When a sheet of CrSeBr in P3m1 (2 layers) is calculated with LDA (remark: doubtful), the electron affinity is 4.4 eV.